According to PBEsol, zinc-blende ZnS (space group F-43m, no. 216) has a theoretical minimum direct band gap of 2.094 eV. In experiments on ZnS (F-43m), the band gap is 3.8 eV (cubic, single crystal).

According to HSE06@PBE, InNaO<sub>2</sub> (space group R-3m, no. 166) has a theoretical minimum direct band gap of 3.341 eV. In experiments on it, the band gap is 3.9 eV (powder).